crystal	case	theory	remark	core-level Hf 4f7/2 binding energy (from the vacuum level of the adsorbate-free surface, calibrated to one measured line) [eV]
OH-terminated m-HfO2(-111) (terminal OH: 2.3 nm⁻², bridging OH: 2.3 nm⁻²)	Hf atom (in C8H13HfO; bonded to O and 6 C, and to 2 O of the surface) of the adsorbed product of the step O-H* + Hf(MeCp)2Me(OMe) → O-Hf(MeCp)Me(OMe)* + MeCpH, areal coverage of 0.76 per square nanometer	HSE06 ΔSCF on r²SCAN+rVV10 geometries	its lab check passed, but had no case like this; its calibration, in a metal, may not carry over; the product may have lower forms; less sure for a transition metal in a compound	20.94